Simulation summary

Calculations on CdLi₂STe in P3m1 (+4.5% biaxial strain in the (0001) plane, other dimensions held) with r2SCAN yield a hole effective mass m_h* harmonically averaged over directions of 0.379 m0, a strain energy per atom of 21.50 meV/atom and a mean in-plane normal stress in the tension-positive convention of 3.137 GPa.